When HgMn (Pm-3m) is measured, the formation enthalpy is -1 kcal/mol.
Task: estimate the DFT (PBE) result for CsCl-type HgMn (remark: doubtful: it includes the strain energy of another functional's geometry).
Answer: formation energy per atom 0.32 eV per atom

Q: What does revPBE give for orthorhombic Sn4CGe3 in Amm2 (remark: doubtful: it includes the strain energy of another functional's geometry)?
A: The formation energy per atom is 0.39 eV per atom.

Task: estimate the r2SCAN+rVV10 result for Y2OSeTe in R3m (remark: doubtful: it includes the strain energy of another functional's geometry).
Answer: formation energy per atom -2.49 eV per atom

Q: What does DFT (PBEsol) give for BaCaHg2O4 in P4/mmm (remark: doubtful: it includes the strain energy of another functional's geometry)?
A: The formation energy per atom is -1.63 eV per atom.

Task: estimate the PET-OMat-S (machine-learned potential) result for trigonal InAl2BN4 in P3m1.
Answer: formation energy per atom -0.65 eV per atom

Q: What does DFT-LDA give for tetragonal Ni5Hg4Ga in P4/m (remark: doubtful: it includes the strain energy of another functional's geometry)?
A: The formation energy per atom is -0.10 eV per atom.

Task: estimate the DFT-LDA result for hexagonal ordered Sc0.75Ga0.25N in P6_3mc (remark: doubtful: it includes the strain energy of another functional's geometry).
Answer: formation energy per atom -1.76 eV per atom

Q: What does MACE-MPA-0 (machine-learned potential) give for rhombohedral Zn2TiSnO6 in R3?
A: The formation energy per atom is -2.07 eV per atom.

Q: What does DFT (PBEsol) give for cubic Ba2BiTaO6 in Fm-3m?
A: The formation energy per atom is -2.59 eV per atom.

Q: What does DFT (r2SCAN) give for YTaSe4 in C2/c?
A: The formation energy per atom is -1.30 eV per atom.

Task: estimate the MACE-MPA-0 (machine-learned potential) result for monoclinic SnGe3Si2P8 in Pm.
Answer: formation energy per atom 0.11 eV per atom

Q: What does PET-OMAD-S (machine-learned potential) give for rhombohedral Au5Cu in R32?
A: The formation energy per atom is 0.00 eV per atom.